ordered Ta0.5Nb0.5As0.125P0.875 [Cm, #8], substitutional hafnium impurity at the tantalum site (Hf(Ta)) (site 2 of 4), 1 out of 8 by HSE06 => substitutional energy -0.2 eV
Ba2AuN [R-3m], (11-20) surface, 6.0 Å film by r2SCAN => ionization potential 2.8 eV
La5Si2Te [Fmmm], neutral Si-on-Te antisite, 32-atom cell by HISS+SOC => density of electronic states g(E) within roughly 0.4 eV on either side of the Fermi level 0.841 states/eV per atom
SrThBr6 [Pmma], sheet, 2 layers by r2SCAN+D3(BJ) => computed lowest direct band-gap energy E_dir 2.909 eV
Ca3Cu2Al7 (100) [C2/m, #12], 9.0 Å slab by HSE06 => vacuum work function 3.5 eV
NbWV2S5Te3 [Pm, #6] by SCAN+rVV10 => density of electronic states g(E) within roughly 0.4 eV on either side of the Fermi level 0.344 states/eV per atom, spin polarization near the Fermi level -45.49 %, highest spin magnetic moment among all atomic sites 1.293 Bohr magnetons
tetragonal Rb2KInF6, substitutional lead impurity at the indium site (Pb(In)), 1 out of 4 by GW (G₀W₀@r2SCAN) (remark: doubtful) => computed width of the largest electronic gap close to EF 3.559 eV
Li2ScRhO4 [P2/m, #10], substitutional cobalt impurity at the lithium site (Co(Li)) (site 2 of 2), 1 out of 8 by mTASK => net magnetic moment of the simulation cell (spin only) 2 Bohr magnetons, highest spin magnetic moment among all atomic sites 2.355 Bohr magnetons
MgMoIr2 [P4/mmm, #123], substitutional ruthenium impurity at the iridium site (Ru(Ir)), 1 out of 16 by r2SCAN => lattice constant a 2.866 Å, c-axis lattice parameter 7.251 Å, avg. dopant–NN distance (12 neighbors) 2.764 Å, ΔV_atom/V_atom -0.012 %
Y2Rh2In (010) [Immm, #71], 8.7 Å slab by r2SCAN => density of electronic states g(E) within roughly 0.2 eV on either side of the Fermi level 0.670 states/eV per atom
Pd3AgCu4In4 [P3m1] by r2SCAN => V/N 16 Å3/atom
V4ZnGeC2 [P-6m2, #187] by LDA => density of electronic states g(E) within roughly 0.2 eV on either side of the Fermi level 0.573 states/eV per atom
MgHg2Te3 [Cc, #9] by PET-OMat-S+D3(BJ) (machine-learned potential) (remark: without LO-TO splitting) => maximum zone-center phonon frequency (no LO-TO splitting) 260 cm⁻¹
ordered CdS0.2Te0.8 [I-4m2, #119] by HSE06 => computed width of the largest electronic gap close to EF 1.428 eV, computed ε(lowest unoccupied) − ε(highest occupied) 1.428 eV
W4Rh5Zn [P4/mmm, #123] by LDA (remark: doubtful: it includes the strain energy of another functional's geometry) => E_form -0.3 eV per atom
CdInSbSe, (11-20) film, about 9 Å thick (on the ordered crystal's own axes), with As for the outermost Sb by HISS+SOC => computed energy gap 1.9 eV
VW [Cmmm], (100) surface, 7.7 Å film by r2SCAN+D3(BJ)-ATM (remark: doubtful) => total magnetic moment per atom 0.4 μ_B/atom
Lu4Ru7Ge6 [Im-3m, #229], neutral ruthenium antisite on the lutetium site (Ru(Lu)), 34-atom supercell by PBEsol => density of electronic states g(E) within roughly 0.4 eV on either side of the Fermi level 0.747 states/eV per atom
ordered Cd0.4Hg0.2Zn0.4S [Cm, #8] by HSE06 => E_form -0.7 eV per atom
Ta3MnGa2C2 [P3m1, #156], substitutional zirconium impurity at the tantalum site (Zr(Ta)) (site 2 of 3), 1 out of 12 by r2SCAN => lattice constant a 3.111 Å, c-axis lattice parameter 13.22 Å, avg. dopant–NN distance (3 neighbors) 2.265 Å, ΔV_atom/V_atom 1.196 %
Fr2NiHF3 [Fmm2, #42] by HSE06 => E_form -1.9 eV per atom
CuZrF6 (copper(II) hexafluorozirconate) [C2/m, #12] by PBEsol (remark: without LO-TO splitting) => maximum zone-center phonon frequency (no LO-TO splitting) 651 cm⁻¹
MgI2 (magnesium iodide) [P3m1, #156], substitutional tellurium impurity at the iodine site (Te(I)) (site 3 of 6), 1 out of 24 by rVV10 => substitutional energy 2.4 eV
Hf6IrSb2 [P31m, #157], neutral hafnium-site vacancy (V(Hf)) (13-fold site), 27-atom cell, μi = μi(pure element) by r2SCAN => defect formation energy 2.5 eV